r2SCAN+rVV10 shifted to the HSE06 gap run on C5H4ClNO2 [P2_1/c] finished: Abbe number V_d = 13
r2SCAN with spin–orbit coupling run on FeNi2CuN [P4/mmm] finished: magnetic anisotropy energy density = 0.13 MJ/m³, MAE = 0.043 meV per magnetic atom
r²SCAN run on GaAs(001) contacted by CuTe finished: interfacial energy γ = -0.01 J/m^2
r2SCAN+rVV10 run on Ba6P3Cl2 [C2/m] finished: conduction-band effective mass at 9° from the normal to the (001) plane = 0.60 m_0, effective electron mass at 9° to the a direction = 0.70 m_0, m_e*[010] = 0.71 m_0
r2SCAN with HSE06 band edges run on YSc5N6 [C2/m], point defect Sc_i, growth conditions giving the lowest defect formation energy (remark: further charges may be stable) finished: defect formation energy with E_F halfway between the VBM and CBM = 3.56 eV
r2SCAN+rVV10 with HSE06 band edges run on ordered Cd0.8Zn0.2Se [R3m], point defect Cd_i, growth conditions giving the lowest defect formation energy (remark: further charges may be stable) finished: defect formation energy ΔH_D,q (q = +2, E_F = E_V) = -1.22 eV, defect formation energy ΔH_D,q (q = +1, E_F = E_V) = 0.29 eV, defect formation energy ΔH_D,q (q = 0, E_F = E_V) = 1.84 eV
r2SCAN+rVV10 run on C8H20AuClN4O2 [C2/c] finished: EFG V_zz (Au) = -99.9 ×10²¹ V/m², quadrupole asymmetry parameter for gold = 0.05, modulus of the gold nuclear quadrupole coupling e²Qq/h = 1322 MHz, highest nuclear quadrupole resonance frequency of gold = 661 MHz
r2SCAN with spin–orbit coupling run on Sr3Mn2O6 [I4/mmm] finished: μ_orb of Mn (spins ∥ [1 −1 0]) = -0.002 Bohr magnetons
r²SCAN run on Sc3Ag3Au2 [P-62m], 197Au Mössbauer spectrum finished: gold quadrupole splitting Δ = 2.16 mm/s, EFG V_zz (Au) = 20.4 ×10²¹ V/m², quadrupole asymmetry parameter for gold = 0.00
r²SCAN run on CrFe2Ir [I-4m2] finished: modulus of the iridium nuclear quadrupole coupling e²Qq/h = 115 MHz, highest nuclear quadrupole resonance frequency of iridium = 57.3 MHz
r²SCAN run on Hf3Mn2Cu [P4/mmm] finished: Curie point = 993 K, magnetic transition temperature from mean-field theory (MFT) = 1350 K, Curie–Weiss temperature = 1350 K, magnon band width = 483 meV, spin wave stiffness D = 1020 meV Å², magnetic exchange stiffness (A_ex) = 18 pJ/m
r2SCAN with HSE06 band edges run on CaAlSiO4F [C2/c], point defect O_F, growth conditions giving the lowest defect formation energy finished: defect formation energy ΔH_D,q (q = +1, E_F = E_V) = 1.82 eV, defect formation energy ΔH_D,q (q = 0, E_F = E_V) = 1.50 eV, defect formation energy ΔH_D,q (q = -1, E_F = E_V) = 3.40 eV
HSE06 run on CaGaTeO6 [P-31c] finished: theoretical energy band gap = 0.44 eV
r²SCAN run on CaY2Pt2 [P4/mbm] finished: EFG V_zz (Pt) = -12.1 ×10²¹ V/m², quadrupole asymmetry parameter for platinum = 0.69
HSE06 run on a-O-Zr (33.3 at.% Zr, balance O), point defect Cr_Zr (remark: this method failed its lab check; a learned potential made the glass) finished: standard deviation of the (0/-1) charge transition level above the VBM across sites = 0.27 eV, standard deviation of the (-1/-2) charge transition level above the VBM across sites = 0.43 eV
r²SCAN run on Li9SrCd3 [C2/m] finished: quadrupole asymmetry parameter for strontium = 0.27
r²SCAN run on Ti2MnIr2AuAl2 [P-4m2], 197Au Mössbauer spectrum finished: gold quadrupole splitting Δ = 0.45 mm/s, EFG V_zz (Au) = 4.26 ×10²¹ V/m², quadrupole asymmetry parameter for gold = 0.00
r2SCAN with spin–orbit coupling run on K2Cu2GeS4 [P2/c], electrons finished: maximum power factor per unit relaxation time (PF/τ) at 300 K = 5.4 ×10¹⁰ W/(m K² s), maximum power factor per unit relaxation time (PF/τ) at 600 K = 9.6 ×10¹⁰ W/(m K² s)
r²SCAN run on Sc6ZrIn [P4/mmm] (remark: The state that began with all its spins parallel has moments of quite other sizes, and lies 3.2 meV per spin above this order in r2SCAN, which is far less than in the model. So its spins don't follow the model, and none of these values can be relied on) finished: Curie–Weiss temperature = 110 K
r²SCAN run on Ti8ON3 [C2/m] finished: lowest plasmon energy = 12.61 eV, bandwidth of hyperbolic dispersion = 0.00 eV
r²SCAN run on Y3Ir4Ge13 [Pm-3n] finished: EFG V_zz (Ir) = 5.92 ×10²¹ V/m², quadrupole asymmetry parameter for iridium = 0.00, modulus of the iridium nuclear quadrupole coupling e²Qq/h = 117 MHz, highest nuclear quadrupole resonance frequency of iridium = 58.4 MHz
r²SCAN run on α-quartz GeO2 [P3_121], Y_Ge-Y_Ge pair (remark: Y_Ge–Y_Ge(-2) is lower with its parts further apart; Y_Ge–Y_Ge(-2) may not be converged) finished: transition level ε(0/-2) measured from the VBM = 2.26 eV
r2SCAN with HSE06 band edges run on hexagonal Y2O2S, point defect Cr_Y, growth conditions giving the lowest defect formation energy finished: defect formation energy ΔH_D,q (q = +2, E_F = E_V) = 0.49 eV
r²SCAN run on AgIrF7 [Pnma] finished: quadrupole asymmetry parameter for silver = 0.15, EFG V_zz (Ir) = 27.2 ×10²¹ V/m², quadrupole asymmetry parameter for iridium = 0.02, modulus of the iridium nuclear quadrupole coupling e²Qq/h = 537 MHz, highest nuclear quadrupole resonance frequency of iridium = 269 MHz